First-principles data

r2SCAN ΔSCF on r2SCAN+rVV10 geometries predicts that an O atom (bonded to C, and to Ti of the surface) of intact adsorbed CF3COOH on clean anatase TiO₂(101) surface (areal coverage of 0.86 per square nanometer) (remark: not checked against measurements) has an O 1s core-electron binding energy shift (ΔCEBE) relative to O bound to C in an isolated CF₃COOH molecule of -1.21 eV, an initial-state contribution to the O 1s core-level shift relative to O bonded to C in gas-phase CF₃COOH of 0.57 eV and a final-state contribution to the O 1s core-level shift relative to O bonded to C in gas-phase CF₃COOH of -1.78 eV. r2SCAN meta-GGA gives O-site C in monoclinic ZrO₂ (space group P2₁/c) (O site, CN = 4 (Zr), d_avg = 2.21 Å, M = 0 μB (q = 0), 1 μB (q = -1), metastable at q = 0) (remark: one charge is never the lowest (negative U); a lower electronic state was found; one vibration describes it poorly; the host also self-traps holes; such barriers missed their lab check, and real ones can be far lower) a classical barrier for hole capture at charge state -1 (configuration-coordinate diagram) of 0.04 eV. r2SCAN meta-GGA gives Hf-site Ga paired with Hf-site Ga in ZrHfO₄ (space group Pc) (polar o-phase, (001) planes stacked Hf/Zr/Hf/Zr, q = -2) a net Bader charge of one oxygen atom located 1.1 Å from the centre of the defect of -1.31 e, a net Bader charge of one oxygen atom located 1.6 Å from the centre of the defect of -1.28 e, a mean Bader charge per atom for 2 O atoms lying 2.5 Å from the defect center of -1.33 e, a net Bader charge of one oxygen atom located 2.8 Å from the centre of the defect of -1.32 e, a mean Bader charge per atom for 3 O atoms lying 2.9 Å from the defect center of -1.33 e and a net Bader charge of one oxygen atom located 3.3 Å from the centre of the defect of -1.32 e. PBEsol on r2SCAN+rVV10 geometries predicts that a short-circuited metal-insulator-metal stack (metal: Mo(110), insulator: wurtzite Al₀.₆₇Sc₀.₃₃N(0001)) (8 cation planes thick, ordered alloy with zigzag chains of the rarer cation, bcc Mo strained to fit the film, abrupt single-domain model, with 1/3 N removed for each outermost cation at its top interface, polarized away from the top interface) (remark: not checked against measurements) has a shift in the top-electrode electron injection barrier, referenced to the stoichiometric interface of -0.20 eV. LAK on r2SCAN geometries predicts that an In atom (neighbours O at 2.08, 2.10, 2.11, 2.21 and 2.22 Å; nearest metal In at 3.31 Å; 2.68 Å from the defect) at interstitial H (charge +1; as a hydroxyl; nearest metals In at 2.7 Å, In at 2.7 Å, In at 2.7 Å, In at 3.2 Å and In at 3.8 Å) in am-In₂O₃ (remark: such values missed their lab check, which had only other elements; a learned potential made the glass; the structure isn't a minimum in HSE06) has a nuclear quadrupole interaction constant C_Q(¹¹⁵In) of 202 MHz and a ηQ of 0.48. PBEsol on HSE06 geometries gives an interstitial Cu atom paired with Hf-site Ca in monoclinic HfO₂ (charge +2, spin 1/2, about C1 symmetry, nucleus: O with 3 Hf at 2.02 to 2.11 Å, 4.91 Å from the atom with the most spin) an isotropic hyperfine interaction with the oxygen-17 nucleus of -2.79 MHz, an anisotropic ¹⁷O hyperfine coupling constant b (A∥ = a + 2b) of -6.72 MHz, a quadrupolar coupling constant χ of oxygen-17 of 0.72 MHz and a site spin magnetisation (Voronoi-cell integration) of 0.042 electrons. RPBE on r2SCAN geometries predicts that Sb at an Ta site in a-Ni₅₀Ta₅₀ (mean of the per-site values) (remark: not checked against measurements; a learned potential made the glass; only 2 sites gave a value) has an E_sub (vs. bulk Sb and bulk Ta) of 0.24 eV. HSE06 hybrid DFT gives Si-site Ge paired with Si-site B in beta-Si₃N₄ (space group P6₃/m) (charge 0, spin 1/2, about Cs symmetry, nucleus: N with 3 Si at 1.74 to 1.75 Å, 2.81 Å from the atom with the most spin, mean of 2 alike) a ¹⁴N A-tensor eigenvalue of smallest magnitude of 1.07 MHz, an intermediate-magnitude principal value of the ¹⁴N hyperfine tensor of 1.08 MHz, a ¹⁴N hyperfine A-tensor eigenvalue with the largest absolute value of 15.1 MHz and a core-polarization correction to the ¹⁴N Fermi-contact hyperfine coupling of -4.50 MHz. LC-ωPBE-D3(BJ)/SMD//B3LYP-D4 predicts that Mo–O bond cleavage in MoO₂(OH)-OMoO₂OH (a cluster model of MoO₃) by H₃PO₄ in aqueous solution (no further explicit waters, etchant at 1 mol/L, an alternative to the lowest path found, a path on which the metal first binds the new group) (remark: this method missed its lab check; the metal has fewer neighbors than in many solids, so may react far more easily than its film; the metal may hold too few waters; ωB97M-V's barriers on metals are below measured ones; forms with a further bridge, which can be much lower, were left out) has a Gibbs energy of activation at 25 °C taken as the largest increase from the reactants or any preceding minimum of 38.2 kJ mol⁻¹. PBEsol on r2SCAN geometries predicts that interstitial O (1.8 Å into the amorphous Ta2O5 from the electrode's outer plane; nearest its centre are O at 0.0 Å, Ti at 1.8 Å and Ti at 1.9 Å) in a stack of TiN(001)/a-Ta₂O₅/TiN(001) stack with 5.2 extra O atoms per nm² (remark: atoms' shifts narrowly missed their lab check; one small model of the interface; includes a wider rearrangement of the stack) has a defect-induced Ti 2p core-level binding-energy shift without final-state effects, for an individual atom 1.8 Å from the defect centre of 0.59 eV, a defect-induced Ti 2p core-level binding-energy shift without final-state effects, for an individual atom 1.9 Å from the defect centre of 0.16 eV, a defect-induced Ta 4f core-level binding-energy shift without final-state effects, for an individual atom 2.2 Å from the defect centre of 0.03 eV, a defect-induced O 1s core-level binding-energy shift without final-state effects, for an individual atom 2.3 Å from the defect centre of 0.17 eV, a defect-induced O 1s core-level binding energy shift (initial-state approximation, single atom at 2.5 Å from the defect centre, lower-valued of 2 groups there) of -0.42 eV and a defect-induced initial-state O 1s binding-energy shift for one atom 2.5 Å from the defect center (higher-valued of 2 site types at that distance) of 0.10 eV. HISS gives In substituting for Hf near the a-HfO₂/a-In₂O₃ interface (1.3 Å from interface 1 into the amorphous HfO₂ layer, 6 O neighbours, Fermi level at the valence-band maximum of amorphous In₂O₃, elemental references tetragonal In and hcp Hf) (remark: one site in one model; not converged with the cell's size; a hybrid's energy for a metal is a doubtful reference; not checked against measurements) a formation energy (q = +1) of 5.29 eV, a formation energy (q = 0) of 7.94 eV and a formation energy (q = -1) of 9.49 eV. r2SCAN+rVV10//rev-vdW-DF2 gives the surface reaction SiH₃Cl* → SiH₂Cl* + H* over CoSi(100) (Co/Si termination) at an iPr-dad coverage of 0.6 per nm² (1.56 nm² cell, iPr-dad: 1,4-diisopropyl-1,4-diazabutadiene) (remark: the same calculation in rev-vdW-DF2 missed its lab check on clean surfaces' barriers; the slab's lower magnetic state isn't used; the clean surface's value is doubtful; the clean surface's cell may differ in width) a change in apparent activation energy relative to the clean surface, both measured from the gas phase of -0.19 eV. r2SCAN meta-GGA predicts that P migration by the interstitial mechanism in RhSi (space group Pnma) (at rest P takes a site of Si and pushes that atom out, at the highest saddle for diffusion along [010], P next to 6 Rh and 4 Si, host Si displaced off the lattice sites) has a vibrational quantum of P for the lower of two modes orthogonal to the reaction coordinate (rigid host) of 43 meV and a higher P vibrational frequency ħω normal to the jump path in a rigid host lattice of 47 meV. r2SCAN on r2SCAN+rVV10 geometries predicts that a Cl atom (bonded to Sn; accepting 2 H bonds from O; one of 2 alike) of intact adsorbed SnCl2 on hydroxyl-terminated α-Al₂O₃(0001) at a bridging OH coverage of 15.3 nm⁻² (areal coverage of 0.73 per square nanometer) has a Cl Bader charge (ground state) of -0.71 e, a Bader charge on Cl in the core-hole state, including the charge of the hole of 0.02 e and a gain in QTAIM electron population of the adsorbate due to the core hole (exaggerates the charge transfer) of 0.16. PBEsol on r2SCAN geometries gives Ge interstitial migration in IrSi (space group Pnma) (c > a > b) (remark: not checked against measurements; a lower, disordered structure isn't counted) an activation energy for migration in the [010] direction of 1.01 eV, an activation energy for migration within the (100) plane of 1.52 eV, a 3D migration barrier of 1.64 eV, a transition-state solution energy of Ge, highest saddle, vs. elemental bulk Ge of 3.49 eV, a true interstitial energy above the ground-state configuration on a host lattice site of 0.58 eV and an interstitial migration energy Em along a path that never takes a substitutional site of 1.24 eV. HSE06 hybrid DFT predicts that an O vacancy with added N near the interface of amorphous La2O3 on amorphous HfO2 (0.5 Å into the amorphous HfO2 from interface 1) (remark: one site in one model) has an integrated spin density in charge state +4 of 1 μ_B, a length of the shortest bond formed by the N atom, with O, charge state +4 of 1.309 Å, a partial charge of the nitrogen atom from intrinsic atomic orbitals, charge state +4 of 0.12 e and a largest atomic Hirshfeld spin population, on N, charge state +4 of 0.51 μ_B.